LAK on r²SCAN geometries run on a-InGaO (In:Ga = 2:1), In atom (bonded to 6 O at 2.11 to 2.29 Å), quenched structure 3, no defects (remark: such values missed their lab check, which had only other elements; a learned potential made the glass) finished: ¹¹⁵In C_Q = 130 MHz
LAK on r²SCAN geometries run on amorphous multicomponent oxide with In, Ga and Zn cations in a mole ratio of 3:2:1, In atom (bonded to 5 O; to 6 O without the defect; 2.24 Å from the defect) at an O vacancy (charge +2; the missing O was bonded to 4 In; nearest metals In at 2.2 Å, In at 2.4 Å, In at 2.5 Å, In at 2.5 Å and In at 3.0 Å) (remark: such values missed their lab check, which had only other elements; a learned potential made the glass) finished: ¹¹⁵In C_Q = 255 MHz
HSE06 on r²SCAN geometries run on amorphous In-Ga-Zn oxide (In:Ga:Zn = 10:1:1), In atom (with a share of the trapped electrons; neighbours O at 2.15, 2.17 and 2.22 Å; nearest metal In at 2.98 Å; 1.74 Å from the defect) at an O vacancy holding one H (charge -1; as H on metal; the missing O was bonded to 4 In; nearest metals In at 1.7 Å, In at 1.9 Å, In at 2.6 Å, In at 2.6 Å and In at 4.0 Å) (remark: such values missed their lab check, which had only other elements; a learned potential made the glass; it may ionize in a larger cell; metals trap two of the electrons, and in HSE06 such forms are almost never as stable as charge +1) finished: ¹¹⁵In C_Q = -295 MHz, electric field gradient asymmetry parameter = 0.66
r²SCAN with semicore states run on a-InZnO (In:Zn = 5:1), In atom (bonded to 5 O at 2.00 to 2.21 Å), quenched structure 6, no defects (remark: such values missed their lab check, which had only other elements; a learned potential made the glass) finished: ¹¹⁵In C_Q = 367 MHz